Computed values

DFT-PBEsol gives a (100) slab of tetragonal NdNi₂Sb₂ (space group P4/nmm) (slab thickness = 4.4 Å) an electron spin polarization in an energy window around EF of 55.35 %.